With r²SCAN, we obtain for the 96 O atoms in InGaZnO4 (amorphous, quench rate = 270 K/ps) (non-defective cell, melt-quench realization 5) (remark: not checked against measurements; a learned potential made the glass) an O 1s XPS binding energy shift from the all-O average (initial-state approximation, mean of the 7 sites bonded to 2 In and 2 Zn) of -0.12 eV, an average initial-state O 1s binding energy shift of the 3 atoms coordinated by 3 In, relative to the average over all O atoms of -0.28 eV, an O 1s XPS binding energy shift from the all-O average (initial-state approximation, mean of the 3 sites bonded to 3 In and 1 Ga) of 0.34 eV, an O 1s XPS binding energy shift from the all-O average (initial-state approximation, mean of the 3 sites bonded to 3 In and 1 Zn) of -0.01 eV, an O 1s XPS binding energy shift from the all-O average (initial-state approximation, mean of the 9 sites bonded to 1 In and 2 Ga) of 0.06 eV and an average initial-state O 1s binding energy shift of the 5 atoms coordinated by 1 In, 2 Ga and 1 Zn relative to the overall O average of 0.39 eV.
Calculations on the reaction H2(g) + CH3* → H* + CH4(g) (exchange with a surface group; the molecule's H atom bonds to the surface group's C atom, and the rest of the molecule stays on the surface) at a surface Ga atom at the trench's edge on otherwise clean GaAs(001)-β2(2×4) surface (H adsorbed on a neighbouring As atom, 2.55 nm² slab cell) with transition-state theory on HSE06-D3(BJ)//r²SCAN+rVV10 (remark: not checked against measurements) yield a log10(rate/s⁻¹) per free site from the gas at 1 Torr, 400 °C of -12.4, a log10(rate/s⁻¹) per free site from the gas at 1 Torr, 550 °C of -9.4 and a log10(rate/s⁻¹) per free site from the gas at 1 Torr, 700 °C of -7.4.
Calculations on a surface N atom (bonded to H and Si, and to Zr of the adsorbate; accepting an H bond from N, donating an H bond to N; 0.1 Å above the adsorbate-free surface's top heavy atom) beside the adsorbed product of the step N-H* + ZrCp(NMe2)3 → N-Zr(C5H5)(NMe2)2* + HNMe2 on Si3N4(0001) (β phase, NH2: 6.0 nm⁻², NH: 6.0 nm⁻²) (coverage 0.67 × 10¹⁴ cm⁻²) with r²SCAN on r²SCAN+rVV10 geometries (remark: the product may have lower forms) yield a N Bader charge (ground state) of -1.83 e and a final-state partial charge on N from Bader analysis, including the charge of the core hole of -1.50 e.
Calculations on a random distribution of Cu on the Al sublattice of CuAl (No. 12) (6.0 defects per 100 lattice sites, i.e. 12% of the Al sublattice) with PBEsol yield a density of states at the Fermi level of 0.23 states/(eV atom).
Calculations on substitutional Mg (MgC) in C (No. 227) (charge 0, spin 1, about C3v symmetry, nucleus: C with 4 C at 1.48 to 1.56 Å, 1.48 Å from the atom with the most spin, mean of 3 alike) with DD-PBE0 on HSE06 geometries yield an isotropic ¹³C hyperfine coupling constant of -7.40 MHz, a b(¹³C) (where A∥ = a + 2b) of 0.96 MHz and a Voronoi spin population of the atom of 0.003 electrons.
Calculations on polar orthorhombic (Pca21) ZrO2 with Ti on 6.25% of the cation sites ((111) film at -2% biaxial strain, one quasi-random Zr30Ti2O64 cell, single domain, axis 1 the long one and 3 along the polarization as counted from fluorite) with r²SCAN (remark: not checked against measurements) yield a stress-form piezoelectric constant (e33) of -2.07 C/m2, a stress-form piezoelectric constant (e31) of -1.97 C/m2, a stress-form piezoelectric constant (e32) of -2.32 C/m2, a stress-form piezoelectric constant (e15) of -0.33 C/m2 and a stress-form piezoelectric constant (e24) of 0.81 C/m2.
With HSE06 on r²SCAN geometries, we obtain for an O atom (bonded to 2 In, 1 Ga and 1 Zn; 2.95 Å from the defect) at interstitial H (charge -1; as H on metal; nearest metals Ga at 1.6 Å, Zn at 2.4 Å, In at 2.7 Å, In at 3.3 Å and In at 3.3 Å) in non-crystalline In–Ga–Zn oxide with [In]:[Ga]:[Zn] = 2:1:1 (remark: such values missed their lab check; a learned potential made the glass; usually not the lowest form at this charge; the sign means little, as η is near 1) a nuclear quadrupole coupling constant C_Q of ¹⁷O of -3.16 MHz.
Calculations on the band of the Ge-H stretch of GeH bonded to Cl and two Si (one mode per cell) at the reacting site before the step Cl* + H* → HCl(g) (with one atom from each of two neighbouring top atoms that aren't dimerised (GeH-Cl and GeH-H); each site atom also has an outer H) on Si (001) (2×1 phase, H-capped elsewhere) (cell area 2.4 nm²) with PBEsol yield a harmonic normal-mode frequency of 1957 cm^-1.
Calculations on a C atom (in CH3; bonded to 3 H, and to Si and Ti of the surface) of reacted GaMe3 (split into C2H6Ga (on Si and Ti) and CH3 (on Si and Ti)) on bare C54-TiSi2(001) (coverage 0.64 per nm²) with r²SCAN on r²SCAN+rVV10 geometries (remark: the thin slab distorts; the surface is metastable, as it has a lower form; other products may be lower) yield a C Bader charge (ground state) of -0.68 e, a final-state partial charge on C from Bader analysis, including the charge of the core hole of -1.35 e and a number of electrons gained by the adsorbate on core-hole formation from Bader analysis, which overestimates the charge transfer of 0.47.
With PBEsol, we obtain for substitutional Si (SiAl) in Al (No. 225) (remark: this method missed its lab check) a one third of the trace of the isotropic elastic dipole tensor, Tr(P)/3 (positive if the defect expands the lattice) of -1.3 eV.
Calculations on a 5-layer stack of WSe2 in AbA CaC AbA CaC AcA stacking (sites lettered from the bottom, anions in capitals) with LDA (remark: not checked against measurements) yield a calculated band gap Eg of 1.0 eV.
With HSE06-D3(BJ)//r²SCAN+rVV10, we obtain for the etch step CH3Cl(g) → CH3 (on 1 O) + Cl (on 1 Ti) (CH3Cl breaking its C-Cl bond) on clean (001) surface of anatase TiO2 (1.28 nm² surface cell) (remark: not checked against measurements) an activation energy from the adsorbed state of 0.87 eV, an energy of the transition state relative to the isolated reactants of 0.24 eV and a reverse activation barrier, Ea,rev of 1.89 eV.
With rev-vdW-DF2//r²SCAN+rVV10, we obtain for the reaction Mo(NtBu)2(NMe2)2 → Mo(NtBu)2(NMe2)* + NMe2* (Mo(NtBu)2(NMe2)2 = bis(tert-butylimido)bis(dimethylamido)molybdenum) at a full inhibitor layer of 3-hexyne (bound by hexyne → C6H9* + ½ H2; 3.3 per nm²), less one molecule per cell, on clean (110) surface of molybdenum (1.54 nm² supercell) (remark: not checked against measurements; from a constrained structure, not a true saddle) an apparent barrier (transition state vs. separated reactants) of 2.28 eV, an activation barrier from the adsorbed state of 3.07 eV and a shift of the transition-state energy by the inhibitor, inhibited less uninhibited surface, each at its best site of 6.30 eV.
With B2GP-PLYP-D3(BJ)//ωB97X-D3(BJ), we obtain for the gas-phase dissociative electron attachment e⁻ + ZnCl(OCH2CF3) → ZnCl⁻ + OCH2CF3 (remark: not checked against measurements) a thermodynamic threshold (T = 0 K) of 1.66 eV.
With PBEsol ΔSCF on r²SCAN+rVV10 geometries, we obtain for a C atom (in a molecule with no bond to the surface; bonded to 2 H and 2 C; C-C 1.52 Å) of intact adsorbed butanal on α-cristobalite SiO2(101) slab with single (Q3) silanols at a coverage of 4.9 nm⁻² (coverage 0.61 × 10¹⁴ cm⁻²) (remark: its lab check passed, but had no case like this; at best metastable, as a reacted form is lower) a C 1s BE (vs. E_vac of the adsorbate-free surface, one-point calibration to experiment) of 290.77 eV.
With PBEsol ΔSCF on r²SCAN+rVV10 geometries, we obtain for an O atom (in C5MoO5; bonded to C and Mo) of reacted Mo(CO)6 (split into C5MoO5 (on Al and Ru) and CO (on Al and Ru)) on clean RuAl(110) (coverage 1.00 × 10¹⁴ cm⁻²) (remark: its lab check passed, but had no case like this; other products may be lower) an O 1s core-level binding energy relative to EF (calibrated against one experimental peak) of 531.14 eV.
Calculations on a Xe atom (no bond to the surface) of reacted XeF2 (split into Xe (with no bond to the surface), F (on P) and F (on In)) on bare InP(110) (coverage 0.68 per nm²) with PBEsol ΔSCF on r²SCAN+rVV10 geometries (remark: not checked against measurements; other products may be lower) yield a Xe 3d5/2 binding energy shift relative to Xe bonded to 2 F in gas-phase XeF2 of -4.24 eV.
With PBEsol on r²SCAN geometries, we obtain for the SISF on (111) in Ni3Si (No. 221) (fault vector 1/3[-1-12]) (remark: the same calculation in r2SCAN missed its lab check) a fault energy per unit area of 421 mJ/m².
Calculations on the gas-phase adduct of CuCl with N2H4 preceding protonolysis to Cu(NH2NH) and HCl (spin multiplicity 1) with PW6B95-D3(BJ)//ωB97X-D3(BJ) (remark: not checked against measurements) yield an enthalpy minus the summed enthalpies of the isolated reactants, all at 298 K of -153.3 kJ/mol.
Calculations on the reaction Cl2 + GeH2(GeH3)2 → HCl + GeHCl(GeH3)2 in aqueous solution (undissociated solutes at 1 mol L⁻¹ in pure water, no explicit solvent molecules) with r²SCAN-D4/SMD//B3LYP-D4 (remark: checked against only a few measurements) yield a Gibbs free energy of reaction at 25 °C of -262.0 kJ/mol.
Calculations on the reaction TiCpCl* → Ti(Cp)* + Cl* on Si-terminated TiSi(210) (axes b < c < a) with RPBE//rev-vdW-DF2 (remark: the top lies below the separated reactants or products) yield an Ea from the adsorbed reactant of 0.76 eV.
Calculations on the etch step *Ru + *Cl → RuCl(g) (the Ru is an adatom, and takes Cl from the terrace) on Ru(0001) with 1.0 Cl per nm² on its terrace (1.01 nm² cell) with transition-state theory on r²SCAN+rVV10 (remark: not checked against measurements; a structure isn't fully relaxed; the products lie above the transition state) yield a log10[k(25 °C)/s⁻¹] for crossing the barrier of 5.1, a log10[k(250 °C)/s⁻¹] for crossing the barrier of 8.6 and a log10[k(600 °C)/s⁻¹] for crossing the barrier of 10.4.
Calculations on SiCl3F adsorbate on Mo5Si3(110), Si-terminated with rev-vdW-DF2 (remark: this method missed its lab check) yield an adsorption energy, with more negative values meaning stronger binding of -0.38 eV and an E_f (vs. HF(g), SiH4(g), HCl(g), H2(g)) of -4.02 eV.
With LDA, we obtain for rutile TiO2 with 2 Al_Ti and 1 V_O per 8-f.u. cell (most stable configuration found, (100)-oriented film, +2% in-plane biaxial strain, P1 symmetry, axes of the ideal rutile cell) (remark: not checked against measurements) a lattice parameter a of 4.398 Å, a b-axis lattice constant of 4.594 Å, a unit-cell edge length c of 2.986 Å, a cell volume divided by the number of formula units of 30.15 Å3 and a maximum lattice angle deviation from 90° of 1.8 °.
Calculations on C2H6(a) → C2H5(a) + H(a) on the Ni(111) facet with harmonic transition-state theory on RPBE//rev-vdW-DF2 yield a lg(k_rev/s⁻¹) at 300 °C, site-normalised, unit coverages of 9.2 and a log10 of the probability of reaction per surface impingement from the gas at 300 °C of -12.4.
Calculations on the reaction Hf-O + H2O → Hf-OH + H-O of one molecule with one Hf-O bond in HfSiO4 glass (single 2.1 Å bond picked for low TS energy, attacked Hf 5-fold coordinated by O, leaving O 3-fold coordinated by Hf with its other bonds at 97° and 108° to this one) with r²SCAN+rVV10 (remark: a learned potential made the glass) yield a zero-point correction ΔE_ZPE for the intact molecule adjacent to the bond before reaction (vs. isolated molecule and pristine glass) of 0.12 eV.
With PBE0-D3(BJ)//ωB97X-D3(BJ), we obtain for dissociative ionization of gaseous TiBr2 into TiBr + Br⁺ + 2 e⁻ by electron impact (remark: not checked against measurements) a thermodynamic threshold (T = 0 K) of 16.06 eV.
Calculations on an N atom (bonded to C and N, and to Hf of the surface) of intact adsorbed 1,2,4-triazole on hydroxylated (-111) face of monoclinic-phase HfO2 bearing 2.3 terminal and 2.3 bridging OH groups per square nanometer (coverage 0.76 × 10¹⁴ cm⁻²) with r²SCAN ΔSCF on r²SCAN+rVV10 geometries (remark: not checked against measurements) yield a core-level N 1s binding-energy shift (relative to N bonded to C and N in gaseous triazole) of -0.36 eV, an initial-state part of the N 1s shift (relative to N bonded to C and N in gaseous triazole) of 1.12 eV and a final-state (screening) part of the N 1s shift (relative to N bonded to C and N in gaseous triazole) of -1.48 eV.
Calculations on the reaction SiH2OC(CH3)(CHC(CH3)(O))* → SiHOC(CH3)(CHC(CH3)(O))* + H* on Sc/Si-terminated ScSi(010) (axes c < a < b) with optB88-vdW//rev-vdW-DF2 (remark: not checked against measurements; the program warned about an electronic state) yield a reaction energy E_rxn, non-interacting separate adsorbates of -0.25 eV.
With ωB97M-V//ωB97X-D3(BJ), we obtain for the bimolecular gas-phase addition step HI + MoOCl4 → Mo(OH)Cl4I an Eckart tunnelling factor κ at 100 °C for the highest TS of 4.4, an Eckart tunnelling factor κ at 200 °C for the highest TS of 2.4, an Eckart tunnelling factor κ at 300 °C for the highest TS of 1.8 and an Eckart tunnelling factor κ at 400 °C for the highest TS of 1.5.
Calculations on the dissociation step *CHCC → *CH + *C2 on the (110) facet of NiAl terminated by both Al and Ni with harmonic transition-state theory on RPBE//rev-vdW-DF2 yield a log₁₀ of the forward rate constant kf (s⁻¹) at 200 °C of -1.0, a log₁₀ of the forward rate constant kf (s⁻¹) at 300 °C of 1.4, a log₁₀ of the forward rate constant kf (s⁻¹) at 400 °C of 3.1 and a lg(k_rev/s⁻¹) at 300 °C, site-normalised, unit coverages of 2.4.
Calculations on the gas-phase reaction Al(CH3CH(CH3)O)(CH3)2 + Si(OOH)(OSiH3)3 → Al(OOSi(OSiH3)3)(CH3)2 + CH3CH(CH3)OH (second reactant: a molecular model of a hydroperoxide; surface modeled: silica) with ωB97X-D3(BJ) yield a d(H–O) of the new bond in the second product of 0.96 Å and a H–O Mayer bond order in the second product (new bond) of 0.98.